Computed values

Q: What does DFT (PBEsol) give for Al-site vanadium in AlN (net charge +2 e)?
A: The on-site IFC of V (softest axis) is 31.4 eV/Å², the on-site force constant of V along the intermediate principal axis is 37.2 eV/Å² and the maximum principal value of the onsite force-constant tensor Φ<sub>ii</sub> of the vanadium atom is 37.2 eV/Å².

Q: What does DFT (PBEsol) give for V on Hf's site in monoclinic HfO2 [P21/c] (charge +1)?
A: The on-site IFC of V (softest axis) is 18.2 eV/Å², the on-site force constant of V along the intermediate principal axis is 23.7 eV/Å² and the maximum principal value of the onsite force-constant tensor Φ<sub>ii</sub> of the vanadium atom is 27.4 eV/Å².